DFT results

low-density non-crystalline InGaZnO4 (mass density 5.53 g/cm³), O atom (bonded to 1 In, 2 Ga and 1 Zn; 3.62 Å from the defect) at interstitial H (charge +1; as a hydroxyl; nearest metals In at 2.6 Å, Ga at 2.6 Å, In at 3.0 Å, Ga at 3.0 Å and Zn at 3.5 Å) by LAK on r2SCAN geometries (remark: such values missed their lab check; a learned potential made the glass; includes a lasting rearrangement of the glass) → quadrupole coupling C_Q of ¹⁷O -3.22 MHz